{"formula": "self-supporting (110)-cut sheet of tetragonal anatase (I41/amd) TiO2 made up of 12 layers of cations", "case": "each surface carrying 3 added H2O per 25 Å²", "xc": "r2SCAN+rVV10", "remark": "not checked against measurements; some molecules are loosely bound and turn easily; sensitive to the arrangement of H", "vertical distance from cation layer 7 to cation layer 8, counted from the face where the vacuum level is higher [Å]": 1.323, "vertical distance from cation layer 8 to cation layer 9, counted from the face where the vacuum level is higher [Å]": 1.350, "vertical distance from cation layer 9 to cation layer 10, counted from the face where the vacuum level is higher [Å]": 1.312, "vertical distance from cation layer 10 to cation layer 11, counted from the face where the vacuum level is higher [Å]": 1.374, "vertical distance from cation layer 11 to cation layer 12, counted from the face where the vacuum level is higher [Å]": 1.276}